formula  symmetry  method  result
CuTi3O  No. 63  r²SCAN  average Bader volume of Ti 11.6 Å^3; average Bader volume of Cu 20.3 Å^3; average Bader volume of O 9.8 Å^3
AgCrP2O7  P21/c  r2SCAN+U  average Bader volume of Ag 18.9 Å^3; average Bader volume of Cr 7.7 Å^3; average Bader volume of P 2.8 Å^3; average Bader volume of O 13.8 Å^3
Co6CaAs4  No. 187  r²SCAN  average Bader volume of Ca 11.6 Å^3; average Bader volume of Co 11.4 Å^3; average Bader volume of As 16.5 Å^3
AuLa2RbS4  No. 63  r2SCAN+rVV10  average Bader volume of Rb 26.7 Å^3; average Bader volume of La 21.1 Å^3; average Bader volume of Au 23.5 Å^3; average Bader volume of S 30.7 Å^3
Y2Te3  No. 148  r2SCAN+rVV10  average Bader volume of Y 16.4 Å^3; average Bader volume of Te 48.2 Å^3
Pt5MnSb  No. 123  r²SCAN  average Bader volume of Mn 9.7 Å^3; average Bader volume of Pt 18.3 Å^3; average Bader volume of Sb 16.8 Å^3
In3Pd5Sr2  No. 72  r²SCAN  average Bader volume of Sr 19.5 Å^3; average Bader volume of Pd 24.1 Å^3; average Bader volume of In 21.3 Å^3
NdCeN2  No. 166  r²SCAN  average Bader volume of Ce 17.8 Å^3; average Bader volume of Nd 18.0 Å^3; average Bader volume of N 15.4 Å^3
FeCrP2  No. 26  r²SCAN  average Bader volume of Cr 9.2 Å^3; average Bader volume of Fe 9.6 Å^3; average Bader volume of P 14.6 Å^3
Pt4CuZnAl2  R-3m  r²SCAN  average Bader volume of Pt 20.6 Å^3; average Bader volume of Cu 10.1 Å^3; average Bader volume of Zn 9.7 Å^3; average Bader volume of Al 4.9 Å^3
ScYBaO4  No. 62  r²SCAN  average Bader volume of Ba 23.4 Å^3; average Bader volume of Y 12.4 Å^3; average Bader volume of Sc 8.5 Å^3; average Bader volume of O 14.5 Å^3
Pd5Sc4Ca  No. 123  r²SCAN  average Bader volume of Ca 14.1 Å^3; average Bader volume of Sc 10.8 Å^3; average Bader volume of Pd 25.8 Å^3
SnV5P6O24  No. 1  r2SCAN+U  average Bader volume of Sn 9.6 Å^3; average Bader volume of V 9.0 Å^3; average Bader volume of P 2.8 Å^3; average Bader volume of O 15.1 Å^3
Co5Ge7  No. 107  r²SCAN  average Bader volume of Co 11.7 Å^3; average Bader volume of Ge 15.0 Å^3
Sr8As2N3  No. 12  r2SCAN+rVV10  average Bader volume of Sr 23.0 Å^3; average Bader volume of As 57.3 Å^3; average Bader volume of N 23.4 Å^3
LaBaBS4  No. 11  r²SCAN  average Bader volume of Ba 26.8 Å^3; average Bader volume of La 20.4 Å^3; average Bader volume of B 3.9 Å^3; average Bader volume of S 27.8 Å^3
ZnAuBa3  No. 11  r²SCAN  average Bader volume of Ba 41.4 Å^3; average Bader volume of Au 51.1 Å^3; average Bader volume of Zn 36.2 Å^3
BaAg4Al4  P42/nmc  r²SCAN  average Bader volume of Ba 25.9 Å^3; average Bader volume of Ag 25.7 Å^3; average Bader volume of Al 13.7 Å^3
InBa5Ge2  No. 140  r²SCAN  average Bader volume of Ba 35.9 Å^3; average Bader volume of In 68.1 Å^3; average Bader volume of Ge 41.4 Å^3
CsAgF2  Cmcm  r²SCAN  average Bader volume of Cs 31.1 Å^3; average Bader volume of Ag 20.0 Å^3; average Bader volume of F 14.6 Å^3
Y3Ag2Zn4  C2/m  r²SCAN  average Bader volume of Y 16.5 Å^3; average Bader volume of Ag 26.0 Å^3; average Bader volume of Zn 21.2 Å^3
Os2Ba3NaO9  No. 194  r²SCAN  average Bader volume of Na 7.0 Å^3; average Bader volume of Ba 22.9 Å^3; average Bader volume of Os 10.0 Å^3; average Bader volume of O 13.3 Å^3
SnCr2TlO8  No. 12  r2SCAN+U  average Bader volume of Tl 29.4 Å^3; average Bader volume of Cr 7.6 Å^3; average Bader volume of Sn 9.9 Å^3; average Bader volume of O 16.6 Å^3
Ni5CuSe8  No. 216  r²SCAN  average Bader volume of Cu 14.5 Å^3; average Bader volume of Ni 11.3 Å^3; average Bader volume of Se 22.6 Å^3